- (001) monoclinic Sc₅S₆ surface in C2/m, #12, terminated by half a layer of Sc, with 3 S beneath: r²SCAN work function φ 1.9 eV
- Sc6MgIn in P4/mmm, (100) surface, ending in 4 Sc over Sc2MgIn: r²SCAN work function φ 3.4 eV
- (110) antiperovskite Mn₃PtN surface, terminated by half a layer of Mn, with MnPtN beneath: r²SCAN work function φ 3.6 eV
- Cu2HgSnTeS3 in Cm, (20-1) surface, ending in Cu2TeS over HgS2: r²SCAN work function φ 5.5 eV
- (101) orthorhombic Ti₂NiP₅ surface in Pnma, #62, Ni-terminated, with 2 P beneath: r²SCAN work function φ 4.6 eV
- (011) orthorhombic Ba₃Al₂SnSi surface in Imm2, #44, Ba-terminated, with Ba and Sn beneath: r²SCAN work function φ 2.5 eV
- (101) orthorhombic La₃ZnO surface in Imma, #74, La₂Zn₂-terminated, with La beneath: r2SCAN+rVV10 work function φ 2.5 eV
- (11-21) hexagonal NiPdAs surface in P-62m, #189, NiAs-terminated, with Pd beneath: r²SCAN work function φ 4.9 eV
- ZrPtGa in P-62c, (11-22) surface, ending in Pt over ZrPt: r²SCAN work function φ 4.1 eV
- Ti3Sb in Pm-3n, (110) surface, ending in Sb over Ti: r²SCAN work function φ 4.5 eV
- (001) tetragonal Zr₂FeNiIr₂Al₂ surface in P-4m2, #115, NiIr-terminated, with ZrAl beneath: r²SCAN work function φ 4.5 eV
- Ba3MoN3 in P63/m, (10-10) surface, ending in Ba over N: r2SCAN+rVV10 work function φ 2.4 eV
- Pt2ZrAl in P63/mmc, (10-10) surface, ending in half a plane of Al over Pt2Zr: r²SCAN work function φ 4.0 eV
- (011) orthorhombic Mn₃B₄ surface in Immm, #71, terminated by half a layer of Mn, with Mn and B beneath: r²SCAN work function φ 3.8 eV
- YPt5Al2 in I4/mmm, (103) surface, ending in Pt over Al: r²SCAN work function φ 4.2 eV
- (101) MoSi2-type Hf₂Cu surface in I4/mmm, #139, Hf-terminated, with Hf beneath: r²SCAN work function φ 3.7 eV